First-principles data

Ba₁₀LaSr [I4/mmm]
functional: HSE06 hybrid DFT
density of states within about 0.4 eV of the Fermi level: 1.205 states/eV per atom

Pd9CdIn2 [P-3m1]
functional: PET-MAD-S 1.6 (machine-learned potential)
bulk modulus: 138 GPa